Simulation summary

compound & case & functional & remark & C-H separation at the saddle point for the dissociating bond [Å] & transition-state imaginary-mode wavenumber with immobile slab atoms, sign dropped [1/cm] & Bader charge on the adsorbate in the transition state (net) [e] & ZPE difference between transition state and initial state [eV] \\
\hline
elementary step HCHO* → HCO* + H* on EtCp-covered Ir(111) (1.9 EtCp nm⁻²) & 1.61 nm² cell & rev-vdW-DF2 & the saddle is mainly another motion than the bond's breaking & 1.18 & 145 & -0.52 & -0.09 \\
CH$_3$CH$_2$OH(ads) → CH$_2$CH$_2$OH(ads) + H(ads) on Ru(0001) with 1.3 nm⁻² of preadsorbed 2,3-dimethylbutadiene & 1.59 nm² cell, dmbd: 2,3-dimethylbutadiene & rev-vdW-DF2 & - & 1.50 & 967 & -0.18 & -0.15 \\
reaction Co(acac)3* → Co(CH3C(O)CC(CH3)O)(acac)2* + H* on Co/Si-terminated CoSi2(110) & acac: acetylacetonate & rev-vdW-DF2 & - & 1.66 & 789 & -3.09 & -0.15 \\
reaction MoO2(acac)2* → MoO2(CH3C(O)CC(CH3)O)(acac)* + H* on Mo(110) precovered with 5.7 CH3 per nm² & 1.75 nm² cell, acac: acetylacetonate & rev-vdW-DF2 & - & 1.56 & 1116 & -2.96 & -0.16 \\
the reaction CH3CHCHC* → CH2CHCHC* + H* on Al/Cu-terminated η2-CuAl(001) (axes b < c < a) & - & rev-vdW-DF2 & - & 1.78 & 536 & -2.02 & -0.15 \\
HCHO* → HCO* + H* on Rh(111) precovered with 3.0 CH$_2$CHCH$_2$/nm² & 1.01 nm² cell & rev-vdW-DF2 & - & 1.42 & 490 & -0.48 & -0.14 \\